Simulation summary

| Compound | Space group | System | Theory | Remark | Bulk modulus [GPa] |
|---|---|---|---|---|---|
| C<sub>6</sub>H<sub>9</sub>GaF<sub>3</sub>NO | P2<sub>1</sub>/c | - | rVV10 | - | 15 |
| CuMn<sub>7</sub>O<sub>8</sub> | P4/mmm | keeping the Mg<sub>7</sub>CuO<sub>8</sub> lattice | MACE-MPA-0 (machine-learned potential) | - | 268 |
| IrNi3 | C2/m | - | SevenNet-0 (machine-learned potential) | - | 262 |
| tetragonal AlGeTaO₆ | No. 102 | - | DFT-PBEsol | - | 232 |
| AlS2 | P-1 | - | rev-vdW-DF2 | - | 23 |
| NdBiSbO4Cl | I4/mmm | - | MACE-MPA-0 (machine-learned potential) | - | 74 |
| GaNi<sub>2</sub>Ru | P4/mmm | - | DFT (LDA) | - | 247 |
| YGeTaO6 | P42nm | - | DFT-r2SCAN | - | 213 |
| AgBaNaGeS<sub>4</sub> | I-4 | - | PET-OMat-S (machine-learned potential) | - | 38 |
| Y3Ru2In | P4/mmm | - | DFT-HSE06 | - | 92 |
| Ga<sub>7</sub>P<sub>2</sub>As<sub>3</sub>Sb<sub>2</sub> | R3m | - | PET-MAD-S 1.6+D3(BJ) (machine-learned potential) | - | 64 |
| antiperovskite CuFe<sub>3</sub>N | - | - | DFT (LDA) | - | 269 |
| Hf2ReRh | P4/mmm | - | DFT-PBEsol | - | 214 |
| GaBr<sub>2</sub>I | C2/m | keeping the ScBr<sub>2</sub>I lattice | HSE06+D3 | - | 9 |
| Sn<sub>2</sub>CoPd<sub>9</sub> | P4/mmm | - | SevenNet-0 (machine-learned potential) | - | 162 |
| Zn<sub>3</sub>Li<sub>4</sub> | P6/mmm | - | PET-OMAD-S (machine-learned potential) | - | 37 |
| antiperovskite TlY<sub>3</sub>C | Pm-3m | - | DFT-r2SCAN | - | 83 |
| GaAgMg<sub>2</sub>SeS<sub>3</sub> | Cm | - | DFT-r2SCAN | - | 61 |
| RuPtNi4 | C2/m | - | MACE-MPA-0 (machine-learned potential) | - | 221 |
| SrSi4O9 | P-6c2 | - | rigid-ion Morse (force field) | - | 120 |
| AlSH | P-6m2 | - | PET-OMAD-S (machine-learned potential) | - | 96 |
| Be2Cd2Se3Te | C2 | - | PET-MAD-S 1.6+D3(BJ) (machine-learned potential) | - | 59 |
| ordered Ga<sub>0.25</sub>In<sub>0.75</sub>P<sub>0.5</sub>Sb<sub>0.5</sub> | Amm2 | - | PET-OMAD-S (machine-learned potential) | - | 53 |
| AlAg<sub>4</sub>Sc<sub>5</sub> | P4/mmm | - | MACE-MPA-0 (machine-learned potential) | - | 70 |
| Ga<sub>2</sub>Cu<sub>2</sub>Sr | P4/nmm | - | DFT-PBEsol | - | 73 |
| CuYSe<sub>2</sub> | C2/m | - | DFT-HSE06 | - | 51 |
| CoTaTi<sub>2</sub> | Ama2 | - | SevenNet-0 (machine-learned potential) | - | 171 |
| Co<sub>2</sub>BeSi | P4/mmm | - | PET-OMat-S (machine-learned potential) | - | 216 |
| CoMo<sub>4</sub>Nb | F-43m | - | PET-OMat-S (machine-learned potential) | not the ground state | 186 |
| ordered Ga<sub>0.875</sub>Al<sub>0.125</sub>Te | P3m1 | keeping the Ga<sub>7</sub>AlSe<sub>8</sub> lattice | rVV10 | - | 73 |
| Ag<sub>5</sub>Pd<sub>4</sub> | Immm | keeping the Pd<sub>4</sub>Cu<sub>5</sub> lattice | MACE-MPA-0 (machine-learned potential) | - | 348 |
| Nb4Ru5Cu | C2/m | - | DFT-PBEsol | - | 247 |